DFT results

Compound & Space group & Case & Method & Result \\
\hline
Mn₃Nb₆O₁₁ & P3̄m1, no. 164 & - & GGA-PBE & largest atomic moment 4.01 μB; magnetisation 0.24 T; lead of parallel spins over the best other order -74 meV per magnetic atom \\
Mo₄O₉ & P3m1, no. 156 & - & HSE & calculated least direct gap 2.17 eV \\
CsCuF₆ & P4₂/mcm, no. 132 & - & r²SCAN & volume 18.1 Å³/atom \\
NdRu₂B₂ & Fddd, no. 70 & no spin & GGA-PBE & formation energy -0.50 eV/atom \\
Fe3Br5F2 & P2/m & - & r²SCAN+U+rVV10 & volume 23.5 Å³/atom \\
NaNi₂F₆ & Imm2, no. 44 & - & r²SCAN+U & density 3.97 g/cm³; energy above competing phases 50 meV/atom; states at Fermi level 0.15 per eV per atom \\
BP₄S₃I₃ & P2₁/m, no. 11 & - & r²SCAN+D4 & net magnetic moment 0.00 μB/atom \\
Ca₂LaFe₃O₈ & Pmc2₁, no. 26 & - & r²SCAN+U & net magnetic moment 0.00 μB/atom \\
Li₂AgYBr₆ & C2, no. 5 & - & HSE & calculated band gap 4.74 eV \\
NdPt₂Zn₄ & P4₂/mnm, no. 136 & - & r²SCAN & density 10.95 g/cm³; energy above competing phases -25 meV/atom; states at Fermi level 0.38 per eV per atom \\
Ba₄Fe₅O₁₁ & P1, no. 1 & - & r²SCAN+U & density 5.24 g/cm³ \\
CoRuP & P6̄2m, no. 189 & double counting: fixed, kelvin: 600 & PBEsol+DMFT at 600 K with a fixed double counting, paramagnetic & paramagnet's gap by DMFT 0.0 eV; mass enhancement by DMFT 1.4; electronic heat capacity coefficient γ by DMFT, per formula unit 13.2 mJ/(mol K²); paramagnet's largest lasting local moment along one axis by DMFT 0.3 μB; largest instantaneous local moment along one axis by DMFT 1.51 μB \\